compound	space group	case	functional	site spin magnetisation (Voronoi-cell integration) [electrons]
3C-SiC	No. 216	scandium substitutional on silicon (Sc(Si)), 3C polytype, charge 0, spin 1/2, about C3v symmetry, nucleus: Si with 4 C at 1.88 to 1.89 Å, 3.3 Å from the atom with the most spin, mean of 3 alike	r²SCAN on HSE06 geometries	-0.002